Within r2SCAN, InCdAu (R-3m, no. 166) is found to have a shear modulus of 17 GPa and a Young's modulus of 47 GPa.
Ga2Ti2O7 (I4/m) was studied in r2SCAN, where its shear modulus equals 79 GPa and its Young's modulus equals 207 GPa.
Within r2SCAN, Mo2MnFeB3 (Cmcm) is found to have a shear modulus of 181 GPa and a Young's modulus of 438 GPa.
BePt4Ir4Si3 (P-43m, no. 215) was studied in r2SCAN, where its shear modulus equals 81 GPa and its Young's modulus equals 219 GPa.